{"compound": "monoclinic HfO2", "system": "defect pair of a niobium-on-hafnium substitution and an oxygen vacancy defect, charge state -3, S = 1, O site with 3 Hf neighbors at 2.08 Å on average, approximate C1 symmetry", "method": "PBEsol on HSE06 geometries", "remark": "the ground state is unsure", "net spin magnetization summed over all Hf sites [electrons]": 0.37, "net spin magnetization summed over all Nb sites [electrons]": 1.24, "net spin magnetization summed over all O sites [electrons]": 0.39}